amorphous In-Ga-Zn oxide (In:Ga:Zn = 4:1:1), O atom (bonded to 1 In, 1 Ga and 2 Zn; 3.69 Å from the defect) at interstitial H (charge -1; as H on metal; nearest metals Zn at 1.8 Å, In at 1.8 Å, Zn at 3.2 Å, Ga at 3.4 Å and Ga at 3.7 Å) by HSE06 on r²SCAN geometries (remark: such values missed their lab check; a learned potential made the glass; usually not the lowest form at this charge; includes a lasting rearrangement of the glass; the sign means little, as η is near 1) → ¹⁷O quadrupole coupling constant (C_Q) -2.98 MHz